Simulation summary

We ran r2SCAN on InWTi2 (space group No. 123) and found that its modulus of rigidity is 71 GPa and its Young modulus is 183 GPa. When tin monosulfide (SnS) (space group No. 62) (temperature: 300, carriers: holes, doping: 19) is calculated with phonons at Γ and the response to a field (r2SCAN+rVV10), the AMSET input static dielectric constant ε0 is 27.6 and the effective polar-optical-phonon (POP) energy is 32 meV. When MgSm6Ge2S14 (space group No. 143) is calculated with r2SCAN (remark: without LO-TO splitting), the ω_max(Γ) is 437 cm⁻¹. When ZnRu3Si2 (space group No. 123) is calculated with r2SCAN, the ρ_calc is 9.26 g/cm³, the energy relative to competing phases is 2 meV atom⁻¹, the cohesive energy of the solid is 5.45 eV per atom and the DOS at the Fermi level is 0.66 per eV per atom. We ran DD-r2SCANH with spin-orbit coupling on Sc2TeSe2 (space group Immm) and found that its difference between the lowest direct and fundamental band gaps (E_dir − Eg) in DD-r2SCANH is 0.68 eV. We ran r2SCAN+D4 on As2Te (space group P-3m1) and found that its enthalpy of formation is 0.05 eV per atom. When Ba11C2N10 (space group No. 34) (temperature: 900, bands: hse06, carriers: holes, doping: 19) is calculated with strained cells' levels (r2SCAN, without spin-orbit coupling), the DP constant for holes is 0.8 eV. When S (space group P3221) is calculated with r2SCAN+rVV10, the enthalpy of formation is 0.02 eV per atom. Experiment gives S (monoclinic β, P21/c) a formation enthalpy of 0.3 kJ/mol (relative to rhombic sulfur). When RuSr3LiO6 (space group No. 167) is calculated with HSE06, the calculated minimum direct energy gap is 2.93 eV. We ran r2SCAN on Hf6ScN8 (space group No. 225) and found that its logarithmic average phonon frequency ω_log in r2SCAN is 31.5 meV, its λL (clean limit, r2SCAN) is 43 nm, its clean-limit coherence length (r2SCAN) is 1729 nm, its spread of SC gap Δ(k) over the FS, r2SCAN is 21 % and its r2SCAN product λ⟨ω²⟩ of EPC constant and mean square phonon frequency is 833 meV². We ran HSE06 on HgZnS2 (space group P-4m2) and found that its calculated minimum direct energy gap is 1.57 eV. When Al2InAs3 (space group No. 9) is calculated with r2SCAN+rVV10, quasi-harmonic to first order, the linear thermal expansivity α averaged from 300 K to 1000 K using the r2SCAN meta-GGA is 5.1 ppm/°C, the (∂P/∂T)_V at 300 K (r2SCAN) is 0.95 MPa/K, the r2SCAN-calculated mean Grüneisen constant at 300 K is 0.62, the mean linear thermal expansion coefficient at 300 K from r2SCAN is 4.5 ppm/°C, the linear thermal expansion coefficient along the a axis at 300 K (r2SCAN) is 4.7 ppm/°C and the coefficient of thermal expansion αb in the b direction at 300 K calculated with r2SCAN is 4.3 ppm/°C. We ran r2SCAN, without spin-orbit coupling, over all directions on rubidium calcium fluoride (RbCaF3) (space group No. 221) and found that its conduction-band effective mass is 0.52 m_0. We ran Boltzmann equation in r2SCAN, with Zn's mass set to 24.3 on Cd2ZnS3 (space group Cmc21) (temperature: 300, mass of: Zn, mass: 24.3) and found that its coherence fraction κC/(κP + κC) at 300 K from r2SCAN BTE calculations with one element's mass modified is 1.21 %, its four-phonon scattering fraction for heat-carrying modes at 300 K from the Boltzmann transport equation with r2SCAN and an altered atomic mass for one element is 17.4 %, its mean free path Λ50 at which the normalized cumulative κ_lat reaches 0.5 (r²SCAN BTE, one element's mass modified, T = 300 K) is 236.4 nm, its r2SCAN phonon thermal conductivity in the a direction at 300 K from Boltzmann transport theory with one element's mass artificially altered is 6.27 W/mK, its b-axis lattice thermal conductivity at 300 K (BTE, r2SCAN) with the atomic mass of one element changed is 6.82 W/mK and its c-axis lattice thermal conductivity at 300 K from the Boltzmann transport equation in r2SCAN with the atomic mass of one element altered is 7.38 W/mK. When lanthanum ferrite perovskite (space group No. 62) is calculated with harmonic phonons in HSE06 (as a correction to r2SCAN's, with PBEsol+U's Born charges), the average phonon frequency (HSE06) is 307 cm⁻¹, the ZPE (HSE06) is 57.1 meV atom⁻¹, the lowest phonon frequency at cell-doubling wavevectors (HSE06, negative if imaginary) is 67 cm⁻¹, the maximum phonon frequency (HSE06) is 678 cm⁻¹ and the Fe mean force constant ⟨F⟩ from HSE06 is 241.2 N/m. We ran r2SCAN on CdRhMg (space group No. 14) and found that its net spin moment is 0.00 Bohr magnetons per atom. We ran HSE06 on Tl4SiS4 (space group No. 9) and found that its calculated minimum direct energy gap is 2.98 eV, its calculated Eg^SOC is 2.45 eV, its ρ_calc is 5.98 g/cm³ and its energy relative to competing phases is -25 meV atom⁻¹. As measured, Tl4SiS4 (monoclinic) has a density of 6.59 g/cm³ (calculated from lattice parameters, X-ray). As measured, Tl4SiS4 (phase not stated) has a band gap of 2.2 eV. We ran r2SCAN+U on SnNi4GeO8 (space group No. 71) and found that its ρ_calc is 6.12 g/cm³ and its energy relative to competing phases is 109 meV atom⁻¹. When TbZnSn (space group P63/mmc) is calculated with r2SCAN, from the optical spectrum, the Drude plasma frequency is 2.32 eV. We ran r2SCAN+U on V2Si2O7 (space group P-1) (remark: without scattering by spins) and found that its r2SCAN+U phonon thermal conductivity in the a direction at 300 K from Boltzmann transport theory is 7.44 W/mK, its r2SCAN+U phonon thermal conductivity in the b direction at 300 K from the Boltzmann transport equation is 7.31 W/mK, its phonon thermal conductivity in the c direction at 300 K from the BTE with r2SCAN+U force constants is 7.45 W/mK, its maximum directional κL at 300 K from the r2SCAN+U phonon Boltzmann transport equation is 7.51 W/mK and its r2SCAN+U BTE mean phonon thermal conductivity at 300 K neglecting phonon-isotope scattering is 7.41 W/mK. We ran optB86b-vdW on 4H-tin diselenide and found that its ρ_calc is 5.85 g/cm³ and its energy relative to competing phases is -19 meV atom⁻¹. As measured, SnSe2 (trigonal, P-3m1) has a density of 6.01 g/cm³. When the (010) surface plane of Co3Tb2Ge5 (space group No. 72) is calculated with PBEsol, the electron work function is 4.00 eV. We ran r2SCAN on Tc3Ti5 (space group No. 123) and found that its rms Fermi velocity is 3.59 10⁵ m/s, its a-axis plasma frequency is 4.33 eV, its plasma frequency along the b axis is 4.33 eV and its c-axis plasma energy ħω_p is 2.78 eV. When the (001) surface plane of WTi4C5 (space group No. 87) is calculated with r2SCAN, the E_surf is 1.60 J m-2. When Ta2Ca4O9 (space group No. 165) is calculated with r2SCAN, the electronic contribution to the dielectric constant from r2SCAN is 3.63. We ran time-dependent r2SCAN on distrontium iridium tetroxide (Sr2IrO4) (space group No. 139) and found that its TDDFT principal electron energy-loss peak position is 32.2 eV. We ran r2SCAN on Pt4BaAs6 (space group No. 15) and found that its enthalpy of formation is -0.78 eV per atom. We ran a photodiode's simulation (drift-diffusion, with HSE06's gap and AMSET on r2SCAN's bands) on potassium hexachloroniobate(V) (KNbCl6) (space group No. 15) and found that its photodiode 3 dB bandwidth is 0.05 GHz, its bandwidth × quantum efficiency is 0.05 GHz, its saturation photocurrent per unit area is 2.9 A/cm² and its photodiode quantum efficiency (QE) at 355 nm is 100 %. When Sc7Al3 (space group Immm) is calculated with r2SCAN (remark: the magnetic order is undecided), the net spin moment is 0.30 Bohr magnetons per atom. We ran AMSET without the carriers' screening of phonons (r2SCAN's bands fitted to HSE06's, with spin-orbit coupling) on Ga3InTe4 (space group No. 186) and found that its AMSET electron drift mobility at T = 600 K is 109 cm²/Vs, its maximum n-type power factor at 600 K (AMSET) is 21.3 μW/(cm K²), its Seebeck coefficient calculated with AMSET at 600 K and an electron concentration of 10¹⁹ cm⁻³ is -329 μV/K, its zT_max (n-type, 600 K, assumed κ_lat) is 0.82, its AMSET electron mobility along the second-best axis at 600 K is 122 cm²/Vs and its inverse electron lifetime due to polar phonons in the impurity-free crystal at 600 K is 45.2 per ps. When HgCu2GeSeS3 (space group No. 8) is calculated with r2SCAN with independent particles and HSE06's gap, at long wavelengths, the long-wavelength birefringence in the independent-particle approximation is 0.122 and the static refractive index in the independent-particle approximation is 3.05. When the (210) surface plane of CdAg4Gd (space group No. 216) is calculated with r2SCAN, the E_surf is 1.12 J m-2.